According to rev-vdW-DF2, ordered In0.5Ga0.5S (space group P3m1, no. 156) has a hole mass (harmonic mean over directions) of 0.282 m_e, a shear modulus (Hill average) of 18.68 GPa, a Young's modulus (Hill average) of 46.62 GPa, an elastic constant C11 of 87.16 GPa and an elastic constant C12 of 26.42 GPa.
According to r2SCAN, CrW4Nb2Ta (space group R-3m, no. 166) has a bulk modulus of 255 GPa.
At the r2SCAN level, Sc2Y6CN (space group P4/mmm, no. 123) shows a volume of 25 Å³/atom.
According to HSE06+D3, Mo2WSe4Te2 (space group P3m1, no. 156) (+1.2% strain applied along the [11-20] axis) has a lattice constant a of 3.338 Å, a lattice constant c of 20.75 Å, a density of 7.800 g/cm³, a mean distance to the nearest neighbour of 2.570 Å, a shortest distance from Te to its first shell of neighbours of 2.668 Å and a longest distance from Te to its first shell of neighbours of 2.676 Å.